## AuTlBr4 [C2/m]
mTASK results
m$_{e}$*: 0.67 m_0